Simulation summary

Formula  System  Theory  Remark  Result
a-In–Ga–Zn–O with cation ratio In:Ga:Zn = 1:4:1  Ga atom (bonded to 5 O; 3.40 Å from the defect) at an O vacancy holding two H (charge 0; as two H on metals; the missing O was bonded to 3 Ga and 1 Zn; nearest metals Ga at 1.7 Å, Ga at 2.0 Å, Ga at 2.4 Å, Zn at 2.7 Å and Ga at 3.5 Å)  HSE06 on r2SCAN geometries  such values missed their lab check; a learned potential made the glass  quadrupole coupling C_Q of ⁷¹Ga 19.7 MHz
amorphous Ga-Zn oxide (Ga:Zn = 5:1)  Ga atom (bonded to 4 O; 2.82 Å from the defect) at an O vacancy with one H 2.9 Å away (charge -1; as H on metal; the missing O was bonded to 3 Ga; the metals nearest to the vacant site are Ga at 1.5 Å, Ga at 1.6 Å, Ga at 2.1 Å, Ga at 3.1 Å and Ga at 3.5 Å)  r2SCAN  such values missed their lab check; a learned potential made the glass; metals trap two of the electrons  quadrupole coupling C_Q of ⁷¹Ga 25.1 MHz; field-gradient asymmetry η 0.18